[HISS] BeCsBr3 (C2/m): calculated widest gap near the Fermi level = 6.565 eV, calculated gap between filled and empty levels = 6.565 eV